[r²SCAN] BaMnTaN3 in No. 107: total magnetic moment per atom = 0.00 Bohr magnetons per atom
[r²SCAN] RbKAgO(NO3) in No. 2: crystal density = 3.39 g/cc, decomposition energy (negative if stable) = 59 meV atom⁻¹, E_coh = 3.49 eV/atom
[r2SCAN+U] SrV4O9 in No. 85: ΔHf = -2.65 eV/atom
[r2SCAN+rVV10] Au2HfS3 in No. 2: average volume per atom = 22.4 Å3/atom
[PET-MAD, harmonic, on a structure that the potential relaxed and DFT didn't] MgMoF8 in No. 147: lowest Γ-point optical phonon frequency from a machine-learned potential (negative if imaginary) = 7 cm-1, ML-potential frequency of the top Gamma-point phonon excluding the LO shift = 756 cm-1, minimum phonon frequency over cell-doubling q-points with a machine-learned interatomic potential (negative values denote imaginary frequencies) = 5 cm-1, highest phonon wavenumber calculated with a machine-learning force field = 756 cm-1
[BEEF-vdW against the same mixture relaxed again] Sc2B in No. 194, compare: mixture: ΔE vs. competing-phase mixture (BEEF-vdW) = 21 meV atom⁻¹
[r2SCAN+U] Mg5V3O8 in No. 63: maximum local magnetic moment = 2.18 μB, saturation magnetization = 0.00 T, energy change from FM to the most stable non-FM ordering = -226 meV per magnetic atom
[r2SCAN+rVV10] MgCoSe3 in C2/m: computed energy band gap = 0.30 eV
[r2SCAN+rVV10] Au2RuTe3 in Pm: crystal density = 10.24 g/cc, decomposition energy (negative if stable) = 65 meV atom⁻¹, E_coh = 3.81 eV/atom, density of states at the Fermi level = 0.14 per eV per atom
[r²SCAN] Mn2FeCo in No. 216 (remark: the magnetic order is undecided): total magnetic moment per atom = 1.08 Bohr magnetons per atom
[HSE06] HgMn4Te4 in I4/mmm: maximum local magnetic moment = 4.45 μB, saturation magnetization = 0.00 T, energy change from FM to the most stable non-FM ordering = -215 meV per magnetic atom
[r2SCAN+U] Ca2Cu3Mn3Tc8O24 in No. 200: crystal density = 6.15 g/cc, decomposition energy (negative if stable) = 35 meV atom⁻¹
[r2SCAN+U] ZnNiZrO5 in No. 13: ΔHf = -1.99 eV/atom
[r²SCAN] NdCuMnTe3 in No. 63 (remark: 4f moments left out): maximum local magnetic moment = 4.44 μB, saturation magnetization = 0.00 T, energy change from FM to the most stable non-FM ordering = -14 meV per magnetic atom
[HSE06] GeTc2O6 in No. 162: maximum local magnetic moment = 1.44 μB, saturation magnetization = 0.00 T
[r²SCAN] Y3ScO6 in No. 148: crystal density = 4.80 g/cc, decomposition energy (negative if stable) = -5 meV atom⁻¹, E_coh = 7.22 eV/atom